rhombohedral Mg3MnSe2Te2 [R3m, no. 160] by GGA-PBEsol (remark: not the ground state) -> volume 29 Å³/atom